clean InAs(001) beta2(2x4), reaction Zn(C2H5)2(g) → ZnC2H5* + C2H5* (dissociative adsorption) at the two atoms of one dimer (bare As and bare As), top dimer, 2.96 nm² surface cell
functional: HSE06-D3(BJ)//r²SCAN+rVV10
remark: r2SCAN+rVV10 missed its lab check on barriers; a lower path may exist
activation barrier relative to the adsorbed state: 1.53 eV
energy of the transition state above the separated reactants: 0.68 eV
reverse activation energy: 2.39 eV
overall kinetic barrier (largest cumulative energy climb between any state and a later one): 1.53 eV

otherwise hydrogen-terminated Ge(110) surface, reaction Ga(C2H5)3(g) → Ga(C2H5)2* + C2H5* (dissociative adsorption) at two bonded surface atoms (bare Ge and bare Ge), cell cross-section 1.36 nm² parallel to the surface
functional: rev-vdW-DF2//r²SCAN+rVV10
remark: r2SCAN+rVV10 missed its lab check on barriers; a lower path may exist
activation barrier relative to the adsorbed state: 0.26 eV
energy of the transition state above the separated reactants: -0.43 eV
reverse activation energy: 1.32 eV
overall kinetic barrier (largest cumulative energy climb between any state and a later one): 0.26 eV

α-cristobalite SiO2(101) with 4.9 single silanols per nm², etch step (*O)SiF(CH3)2 + HF(g) + NH3(g) → *OH + NH3(g) + SiF2(CH3)2(g) (HF breaking the last Si-O back bond, with NH3 as the proton's relay), 1.63 nm² cell
functional: rev-vdW-DF2//r²SCAN+rVV10
remark: r2SCAN+rVV10 missed its lab check on barriers; a barrierless path may exist; a higher saddle may lie on the way; a proton is already shared or passed in the adsorbed state
activation barrier relative to the adsorbed reactants: 1.02 eV
overall activation energy (maximum energy rise from any state to any later state, desorption included): 1.74 eV

H-covered Si(001)-2×1 with unrebonded SB steps, reaction Si3H8(g) + H* → SiH3* + Si2H6(g) (exchange with a surface group; the molecule's Si atom gives one of its own H atoms to the leaving group, and takes the surface's) at a surface Si atom at a step's edge, 4.73 nm² cell
functional: HSE06-D3(BJ)//r²SCAN+rVV10
remark: not checked against measurements
activation energy (largest minimum-to-saddle rise): 1.69 eV
activation energy of the reverse step, largest rise from a minimum to a saddle: 1.73 eV

a-AlOF, ligand transfer F* + Zn(CH3)2 → CH3* + ZnF(CH3), which hands CH3 to a top Al atom (originally bonded to 4 F and 2 O), simulation cell with a 1.39 nm² cross-section parallel to the surface
functional: HSE06-D3(BJ)//r²SCAN+rVV10
remark: r2SCAN+rVV10 missed its lab check on barriers; a higher saddle may lie on the way; a lower path may exist; one site of one small amorphous model; the barrier may be largely the molecule's release from another site; the starting site has a lower form
activation barrier relative to the adsorbed state: 1.15 eV
ΔETS (relative to the separated reactants): 0.42 eV
ETS − E_products(ads): 1.04 eV

amorphous Si2N2O with 1.7 × 10¹⁴ NH2/cm², 3.4 × 10¹⁴ OH/cm² and 3.4 × 10¹⁴ NH/cm², etch step (*N)(*O)2Si(OH) + H2O(g) → (*N)(*O)Si(OH)2 + *OH (H2O breaking the Si-O back bond), four-coordinate Si site, Si-O = 1.62/1.63/1.63 Å and Si-N = 1.71 Å in the initial state, 1.63 Å bond dissociates, 1.18 nm² periodic cell
functional: r²SCAN+rVV10
remark: this method missed its lab check on barriers; a higher saddle may lie on the way; its edge-sharing tetrahedra may be unusually reactive; one patch of a glass that a learned potential made; one site of one small amorphous model; the surface is metastable, as it has a lower form
activation barrier relative to the adsorbed reactants: 1.69 eV
ΔETS vs. isolated reactants: 0.68 eV
reverse activation energy: 0.38 eV

amorphous Si3N4 with NH2 and NH surface densities of 4.3 and 4.3 nm⁻², etch step (*N)SiF3 + HCl(g) → *NH + SiClF3(g) (HCl breaking the last Si-N back bond; once the site has reacted with 2 HF), four-coordinate Si site, Si-F = 1.58/1.58/1.58 Å and Si-N = 1.67 Å in the initial state, 1.67 Å bond dissociates, 1.16 nm² periodic cell
functional: rev-vdW-DF2//r²SCAN+rVV10
remark: r2SCAN+rVV10 missed its lab check on barriers; a higher saddle may lie on the way; a proton is already shared or passed in the adsorbed state; its edge-sharing tetrahedra may be unusually reactive; one patch of a glass that a learned potential made; one site of one small amorphous model; the surface is metastable, as it has a lower form
activation barrier relative to the adsorbed reactants: 1.39 eV
overall activation energy (maximum energy rise from any state to any later state, desorption included): 1.41 eV

hydroxylated monoclinic ZrO2(-111) with 2.3 terminal OH, 2.3 bridging OH and 2.3 H2O per nm², etch step *Zr + *OH + HF(g) + NH3(g) → *Zr-F + H2O(g) + NH3(g) (HF turning OH into H2O, with NH3 as the proton's relay), computational cell spanning 1.33 nm² in the surface plane
functional: HSE06-D3(BJ)//r²SCAN+rVV10
remark: not checked against measurements; a higher saddle may lie on the way; the saddle covers only a later part of the step
activation barrier relative to the adsorbed reactants: 0.12 eV
ΔETS vs. isolated reactants: -1.98 eV

(100) surface of Si0.5Ge0.5 in the 2×1 reconstruction with one H at each end of every dimer, etch step (*Ge)2(*SiH)Ge• + CCl4(g) → (*Ge)2(*SiH)GeCl + CCl3(g) (the dangling bond taking Cl from CCl4), computational cell spanning 1.22 nm² in the surface plane
functional: r²SCAN+rVV10
remark: this method missed its lab check on barriers; one random arrangement of the alloy; semilocal DFT tends to lower or remove radicals' barriers
activation barrier relative to the adsorbed reactants: 0.01 eV
ΔETS vs. isolated reactants: -0.31 eV
transition-state energy relative to the adsorbed products: 0.91 eV
overall activation energy (maximum energy rise from any state to any later state, desorption included): 0.23 eV

β-phase ZrF4(100), ligand transfer F* + SiCl4 → Cl* + SiFCl3, which hands Cl to a top Zr atom (originally bonded to 6 F; already with 1 Cl in place of as many F), simulation cell with a 1.54 nm² cross-section parallel to the surface
functional: HSE06-D3(BJ)//r²SCAN+rVV10
remark: r2SCAN+rVV10 missed its lab check on barriers
activation barrier relative to the adsorbed state: 0.89 eV
ΔETS (relative to the separated reactants): 0.32 eV
ETS − E_products(ads): 0.77 eV
overall energy barrier, desorption included (largest energy rise from any state to any later state): 0.89 eV

(01-12) GaF3 at the fivefold site, ligand transfer F* + HBr → Br* + HF, which hands Br to a top Ga atom (originally bonded to 5 F), simulation cell with a 2.01 nm² cross-section parallel to the surface
functional: r²SCAN+rVV10
remark: this method missed its lab check on barriers; a higher saddle may lie on the way; a lower path may exist; the saddle covers only a later part of the step
reaction barrier with respect to the path's starting point: 0.82 eV
ΔETS (relative to the separated reactants): -0.39 eV
overall energy barrier, desorption included (largest energy rise from any state to any later state): 1.44 eV

HfF4 (100), ligand transfer F* + AlCl(CH3)2 → Cl* + AlF(CH3)2, which hands Cl to a top Hf atom (originally bonded to 6 F; already with 1 Cl in place of as many F), simulation cell with a 1.52 nm² cross-section parallel to the surface
functional: rev-vdW-DF2//r²SCAN+rVV10
remark: r2SCAN+rVV10 missed its lab check on barriers; a higher saddle may lie on the way; a lower path may exist; the saddle may be that of another motion
activation barrier relative to the adsorbed state: 0.72 eV
ΔETS (relative to the separated reactants): -0.78 eV
ETS − E_products(ads): 0.26 eV
overall energy barrier, desorption included (largest energy rise from any state to any later state): 1.87 eV